Calculated properties

Calculations on V5IrSi2 (space group No. 115) with LDA yield a density of states within about 0.2 eV of the Fermi level of 0.672 states/eV per atom.